Computed values

wurtzite-type GaN with scandium substituted on 50% of the cation sites, uniform switching path through layered-hexagonal, (0001) film, ε_biax = +1%, one quasirandom Ga₂₄Sc₂₄N₄₈ cell / DFT (LDA) (remark: the same calculation in r2SCAN+rVV10 missed its lab check; real films switch at far lower fields) / forward-switching intrinsic Ec, from the steepest gradient of the energy–polarization path 11.1 MV/cm / ideal coercive field from the steepest point of the switching energy profile, backward 11.0 MV/cm
polar orthorhombic (Pca21) HfO2, (011) film at +1% biaxial strain, uniform polarization reversal through the tetragonal structure / DFT (LDA) (remark: the same calculation in r2SCAN+rVV10 missed its lab check; the tetragonal structure is no minimum here, so the path may pass by others; real films switch at far lower fields) / forward-switching intrinsic Ec, from the steepest gradient of the energy–polarization path 18.4 MV/cm / ideal coercive field from the steepest point of the switching energy profile, backward 18.4 MV/cm
vacancy-compensated HfO₂:Al (space group Pca21, 12.5 at.% Al on a cation basis, 3.12% of O sites empty, dopants filling neighboring cation planes ⊥ c in turn), Pbcm-mediated uniform switching, O displaced through the metal planes, Hf₂₈Al₄O₆₂ supercell, no external stress / DFT-r2SCAN (remark: the same calculation in r2SCAN+rVV10 missed its lab check; real films switch at far lower fields) / forward-switching intrinsic Ec, from the steepest gradient of the energy–polarization path 15.6 MV/cm / ideal coercive field from the steepest point of the switching energy profile, backward 15.6 MV/cm
polar orthorhombic (Pca21) ZrO₂ with Y on 6.25% of the cation sites and compensating vacancies on 1.56% of the O sites, film orientation (111), biaxial strain +2%, one Zr₃₀Y₂O₆₃ SQS, switching path: uniform, via tetragonal / DFT-PBEsol (remark: the same calculation in r2SCAN+rVV10 missed its lab check; the tetragonal structure is distorted; real films switch at far lower fields) / forward-switching intrinsic Ec, from the steepest gradient of the energy–polarization path 7.3 MV/cm / ideal coercive field from the steepest point of the switching energy profile, backward 4.1 MV/cm
Pca2₁ HfO₂ with 3.12% C on the cation sites, stress-free, single Hf₃₁CO₆₄ special quasirandom structure, collective polarization reversal through the Pbcm intermediate with oxygen crossing the cation planes / DFT-PBEsol (remark: the same calculation in r2SCAN+rVV10 missed its lab check; real films switch at far lower fields) / forward-switching intrinsic Ec, from the steepest gradient of the energy–polarization path 27.0 MV/cm / ideal coercive field from the steepest point of the switching energy profile, backward 33.6 MV/cm
wurtzite GaN with La on 33.3% of the cation sites, (0001) film at +1% biaxial strain, one quasi-random Ga32La16N48 cell, uniform polarization reversal through the layered hexagonal structure / DFT (LDA) (remark: the same calculation in r2SCAN+rVV10 missed its lab check; real films switch at far lower fields) / forward-switching intrinsic Ec, from the steepest gradient of the energy–polarization path 35.4 MV/cm / ideal coercive field from the steepest point of the switching energy profile, backward 30.2 MV/cm
wurtzite GaN with Ca on 8.33% of the cation sites and Ta on 4.17% of the cation sites, stress-free, one quasi-random Ga42Ca4Ta2N48 cell, uniform polarization reversal through the layered hexagonal structure / DFT (LDA) (remark: the same calculation in r2SCAN+rVV10 missed its lab check; real films switch at far lower fields) / forward-switching intrinsic Ec, from the steepest gradient of the energy–polarization path 32.2 MV/cm / ideal coercive field from the steepest point of the switching energy profile, backward 33.3 MV/cm
polar orthorhombic (Pca21) HfO₂ with Ba on 3.12% of the cation sites and compensating vacancies on 1.56% of the O sites, ε = +2% (biaxial), (001) film, Hf₃₁BaO₆₃ SQS supercell, uniform P reversal, oxygen moving across the cation planes via a Pbcm structure / DFT-r2SCAN (remark: the same calculation in r2SCAN+rVV10 missed its lab check; real films switch at far lower fields) / forward-switching intrinsic Ec, from the steepest gradient of the energy–polarization path 19.2 MV/cm / ideal coercive field from the steepest point of the switching energy profile, backward 18.2 MV/cm
polar orthorhombic (Pca21) Hf₀.₅Zr₀.₅O₂ with In on 12.5% of the cation sites and compensating vacancies on 3.12% of the O sites, σ = 0, Hf₁₄Zr₁₄In₄O₆₂ SQS (one configuration), homogeneous P reversal through P4_2/nmc / DFT-PBEsol (remark: the same calculation in r2SCAN+rVV10 missed its lab check; the tetragonal structure is distorted; real films switch at far lower fields) / forward-switching intrinsic Ec, from the steepest gradient of the energy–polarization path 6.5 MV/cm / ideal coercive field from the steepest point of the switching energy profile, backward 5.7 MV/cm
Pca2₁ Hf₀.₅Zr₀.₅O₂ with 6.25% Ce on the cation sites, (111)-oriented film at +3% epitaxial strain, biaxial, one Hf₁₅Zr₁₅Ce₂O₆₄ special quasirandom structure, uniform switching in which polar layers become spacers and vice versa / DFT-r2SCAN (remark: the same calculation in r2SCAN+rVV10 missed its lab check; real films switch at far lower fields) / forward-switching intrinsic Ec, from the steepest gradient of the energy–polarization path 7.6 MV/cm / ideal coercive field from the steepest point of the switching energy profile, backward 8.8 MV/cm
wurtzite AlN with Lu on 16.7% of the cation sites, stress-free, one quasi-random Al40Lu8N48 cell, uniform polarization reversal through the layered hexagonal structure / DFT (LDA) (remark: the same calculation in r2SCAN+rVV10 missed its lab check; real films switch at far lower fields) / forward-switching intrinsic Ec, from the steepest gradient of the energy–polarization path 21.3 MV/cm / ideal coercive field from the steepest point of the switching energy profile, backward 21.6 MV/cm
wurtzite-type GaN with boron substituted on 8.33% of the cation sites, uniform switching path through layered-hexagonal, (0001) film, ε_biax = 0%, one quasirandom Ga₄₄B₄N₄₈ cell / DFT-PBEsol (remark: the same calculation in r2SCAN+rVV10 missed its lab check; real films switch at far lower fields) / forward-switching intrinsic Ec, from the steepest gradient of the energy–polarization path 38.1 MV/cm / ideal coercive field from the steepest point of the switching energy profile, backward 38.8 MV/cm